First-principles data

- monoclinic AuSiAs (space group C2): r2SCAN ion-clamped dielectric constant 19.1, vibrational part of the static dielectric constant 1.73, refractive index n 4.37, n_max − n_min 1.199, normal-incidence reflectivity from ε∞ 0.394, clamped-ion polarisability 12.7 Å³ per formula unit
- CrB-type NbB (space group Cmcm), electrons: HSE06 + spin-orbit coupling Seebeck coefficient at 600 K and a carrier concentration of 1e+18 cm⁻³ -21 uV/K, Seebeck coefficient at 600 K and a carrier concentration of 1e+19 cm⁻³ -21 uV/K, Seebeck coefficient at 600 K and a carrier concentration of 1e+20 cm⁻³ -20 uV/K, Seebeck coefficient at 600 K and a carrier concentration of 1e+21 cm⁻³ -18 uV/K
- ScInCrF6 (space group C2): r2SCAN+U and HSE06 (remark: signs depend on the cell's orientation) d14 coefficient -12.0 pC/N, d16 coefficient -9.2 pC/N, d21 coefficient -3.2 pC/N, d22 coefficient 10.8 pC/N, d23 coefficient 5.4 pC/N, d25 coefficient 16.4 pC/N
- cubic Pt2Sc2O7 (space group Fd-3m): r2SCAN frequency of the most intense IR-active phonon 370 1/cm, integrated intensity of the strongest infrared absorption band 3025 km/mol, sum of IR intensities 7672 km/mol, highest polar longitudinal optical phonon frequency 727 1/cm
- CdPdF6 (space group R-3), at 300 K: r2SCAN lattice thermal conductivity κL of an individual 100 nm crystallite along the a axis 2.0 W/(m K), κL ∥ b (within one 100 nm grain) 2.0 W/(m K), κL along c in a single 100 nm grain 2.6 W/(m K)
- monoclinic CsVO2(SeO3) (space group P2_1): r2SCAN highest polar longitudinal optical phonon frequency 995 1/cm
- hexagonal Y3CuSiSe7 (space group P6_3): r2SCAN single-crystal elastic constant C11 111 GPa, single-crystal elastic constant C12 38.0 GPa, single-crystal elastic constant C13 46.6 GPa, single-crystal elastic constant C33 66.4 GPa, single-crystal elastic constant C44 32.4 GPa
- rooseveltite (bismuth orthoarsenate), n-type conduction: HSE06 + spin-orbit coupling Seebeck coefficient at 600 K and a carrier concentration of 1e+18 cm⁻³ -666 uV/K, Seebeck coefficient at 600 K and a carrier concentration of 1e+19 cm⁻³ -468 uV/K, Seebeck coefficient at 600 K and a carrier concentration of 1e+20 cm⁻³ -274 uV/K, Seebeck coefficient at 600 K and a carrier concentration of 1e+21 cm⁻³ -102 uV/K
- Li4(OH)3Br (space group P21/m): r2SCAN calculated direct band gap 5.23 eV
- orthorhombic K2CdSn (space group Cmcm), at 300 K: r2SCAN lattice thermal conductivity κL of an individual 100 nm crystallite along the a axis 0.50 W/(m K), κL ∥ b (within one 100 nm grain) 0.57 W/(m K), κL along c in a single 100 nm grain 0.80 W/(m K)
- Ta2PdSe6 (space group C2/m), holes: r2SCAN + spin-orbit coupling (remark: The undoped crystal's own electrons and holes change the coefficient by 10 μV/K or more up to 10²⁰ per cm³ at 300 K, up to 10²⁰ at 600 K and up to 10²¹ at 900 K, and the second set's often at heavier doping and lower temperature too. Those values, of which some even have their sign reversed, hang on the overlap, and on giving electrons and holes the same relaxation time. r2SCAN can close a real gap. HSE06 gives these bands no gap) max. power factor/τ (T = 300 K) 0.54 ×10¹⁰ W/(m K² s), max. power factor/τ (T = 600 K) 0.41 ×10¹⁰ W/(m K² s), max. power factor/τ (T = 900 K) 0.65 ×10¹⁰ W/(m K² s)
- In2Te2Se (space group Cc): HSE06 + spin-orbit coupling 900 K intrinsic carrier concentration 2.3e+15 per cm³